Relaxed structures from a DFT study of these cases:
- bulk wurtzite Ga0.67Sc0.33N; ordered alloy with zigzag chains of the rarer cation, stress-free
- bulk bcc Ta; stress-free
- a shorted capacitor of wurtzite Ga0.67Sc0.33N (0001) between Ta(110) electrodes; 8 cation planes thick, ordered alloy with zigzag chains of the rarer cation, bcc Ta strained to fit the film, single domain

They can include metastable forms, forms that only their symmetry keeps from distorting, and reference structures, such as a clean host or a free molecule. Many lattices were held, and may come from another functional. Learned potentials proposed many of the starting structures, and made any amorphous part.

A periodic stack of film and electrode (48 Ga, 72 N, 24 Sc and 50 Ta atoms), relaxed in r2SCAN+rVV10 with its third lattice vector free:
194
Lattice="5.7246 0 0 -2.8623 14.8743 0 2.5764 -6.4465 31.4233" pbc="T T T"
Ga 0.21 2.987 0.043
Sc 2.97 5.288 0.07
Sc -0.264 10.493 0.095
Sc 2.183 14.736 0.052
N 0.091 6.768 1.825
N 2.915 8.171 1.83
N 2.784 11.684 1.779
N -0.098 13.162 1.805
N 3.083 1.706 1.85
N 0.226 3.008 1.991
N 5.607 -0.105 2.092
N 2.85 5.02 2.216
N -0.186 10.011 2.168
Sc -0.773 4.871 2.338
Sc 1.891 9.902 2.429
Sc 1.907 0.08 2.515
Ga 2.053 3.253 2.52
Ga -0.986 8.236 2.495
Ga 4.836 1.608 2.647
Ga 1.894 6.685 2.578
Ga -1.149 11.687 2.581
Ga 1.769 13.146 2.567
N -1.056 8.137 4.441
N 1.907 3.172 4.481
N 4.933 4.92 4.544
N 1.816 6.747 4.49
N -1.149 11.73 4.487
N 1.72 13.084 4.479
N 1.965 0.018 4.623
N 4.732 1.707 4.56
N 1.957 9.914 4.558
Sc 2.868 4.967 4.926
Sc -0.117 9.934 4.961
Sc 5.641 -0.065 5.105
Ga 0.065 3.257 5.114
Ga -0.012 6.629 5.101
Ga 2.848 8.246 5.112
Ga 2.767 11.59 5.15
Ga 2.887 1.675 5.17
Ga -0.08 13.195 5.164
N 0.05 6.723 7.048
N 2.912 8.174 7.046
N 2.939 1.75 7.101
N 0.088 3.184 7.066
N 2.778 4.957 7.125
N -0.149 9.94 7.097
N 2.876 11.677 7.08
N 0.021 13.11 7.093
N 5.604 -0.027 7.212
Sc 4.822 4.948 7.596
Sc 1.893 9.912 7.598
Sc 1.935 0.006 7.652
Ga 4.771 1.68 7.726
Ga 1.916 3.283 7.703
Ga 1.9 6.634 7.656
Ga -0.978 8.254 7.67
Ga -1.013 11.589 7.726
Ga 1.85 13.18 7.752
N 1.835 6.727 9.615
N -1.033 8.199 9.624
N 4.655 -1.759 9.695
N 1.98 -0.005 9.733
N 4.694 1.744 9.68
N 1.837 3.192 9.67
N 4.859 4.956 9.723
N 1.955 9.933 9.69
N -1.069 11.671 9.686
Sc 5.679 -0.018 10.244
Sc 2.813 4.965 10.172
Ga -0.013 6.655 10.221
Ga 2.841 8.281 10.235
Ga 2.817 -1.662 10.329
Ga 2.85 1.644 10.307
Ga -0.01 3.279 10.287
Sc -0.051 9.938 10.261
Ga 2.806 11.577 10.318
N 0.04 6.725 12.171
N 2.896 8.252 12.186
N 2.862 -1.693 12.289
N 5.658 -0.037 12.35
N 2.891 1.661 12.272
N 0.031 3.204 12.259
N 2.775 4.962 12.289
N 2.844 11.631 12.279
N -0.062 9.963 12.382
Ga 1.901 6.676 12.74
Ga 1.915 3.261 12.794
Sc 4.797 4.991 12.815
Ga -0.977 8.266 12.795
Ga 4.723 -1.67 12.924
Ga 4.757 1.618 12.864
Ga -1.018 11.623 12.869
Sc 1.921 9.918 13.031
Sc 1.881 -0.025 13.067
N 1.867 3.205 14.733
N 1.848 6.769 14.655
N 4.682 8.192 14.719
N 4.716 1.657 14.826
N -1.139 11.706 14.795
N 4.638 -1.698 14.869
N 4.79 5.013 14.981
N 1.879 -0.021 15.337
Ga 5.73 3.253 15.269
N 1.878 9.914 15.284
Sc 2.703 5.017 15.379
Ga 0.06 6.753 15.417
Ga 2.878 1.729 15.464
Ga 2.898 8.163 15.522
Sc -0.282 9.965 15.499
Ga 2.842 -1.817 15.64
Ga 5.679 -3.168 15.659
Sc 5.514 -0.038 15.848
N 0.193 3.381 17.142
N 3.066 1.863 17.401
N 2.754 5.103 17.543
Sc 4.888 5.15 17.499
N -0.508 9.76 17.591
Ga 1.551 6.774 17.724
Sc 1.605 9.636 17.728
Sc 2.12 -0.002 17.792
Ga 4.144 8.016 17.878
Ga 1.9 3.299 17.987
Ga 6.039 -2.702 18.085
Ga 3.201 -2.565 18.112
N 5.765 0.374 18.054
Ga 4.865 2.112 18.085
N 0.515 5.476 19.067
Ta -0.954 10.096 19.611
Ta 2.647 5.245 19.757
Ta 4.397 -0.725 19.9
N 2.53 0.191 20.02
Ta 6.356 1.024 20.09
Ta -0.066 7.1 20.135
N 0.855 9.223 20.052
Ta 4.711 -3.612 20.204
Ta 1.663 -1.883 20.248
Ta 3.261 2.311 20.207
Ta 5.841 3.829 20.218
Ta 2.641 8.193 20.163
N 3.574 6.48 21.095
Ta 5.675 -1.217 22.348
Ta 2.542 0.25 22.298
Ta 1.854 3.3 22.349
Ta 4.413 4.876 22.282
Ta 0.892 9.251 22.301
Ta 6.32 -4.144 22.362
Ta 3.155 -2.704 22.392
Ta 5.022 1.79 22.383
Ta 1.433 6.258 22.369
Ta 4.112 7.904 22.519
Ta 0.975 1.046 24.52
Ta 3.487 2.584 24.501
Ta 0.346 4.07 24.547
Ta 2.1 -4.852 24.575
Ta 4.726 -3.415 24.567
Ta 1.561 -1.908 24.583
Ta 4.151 -0.435 24.55
Ta 2.985 5.565 24.589
Ta -0.143 7.041 24.614
Ta 2.446 8.53 24.571
Ta 0.791 9.097 26.639
Ta 2.545 0.359 26.682
Ta 5.1 1.868 26.693
Ta 1.943 3.407 26.676
Ta 3.186 -2.671 26.795
Ta 4.537 4.863 26.808
Ta 1.41 6.281 26.768
Ta 3.971 7.787 26.836
Ta 6.208 -4.081 26.935
Ta 5.778 -1.111 26.852
N 4.247 -4.413 28.034
N 5.077 1.98 28.754
Ta 4.008 0.103 29.008
Ta 6.1 3.887 29.04
Ta 2.98 5.774 29.013
Ta 0.02 6.905 29.014
Ta 2.297 -4.856 29.064
N 5.792 -0.982 29.137
Ta 1.097 0.949 29.116
Ta 3.259 2.857 29.057
Ta 2.42 8.688 29.085
Ta 4.734 -2.833 29.186
Ta 1.915 -1.868 29.305
N 0.556 8.59 30.192
N 1.511 2.673 30.302
N 1.102 5.517 30.373
N 4.324 3.463 30.901
N 4.726 -3.022 31.176
Ga 4.932 5.349 31.246
Ga 5.827 -4.58 31.302
Ga 2.675 0.065 31.299
Ga 5.275 1.727 31.313
Ga 2.294 7.004 31.269
N 1.778 -1.766 31.404
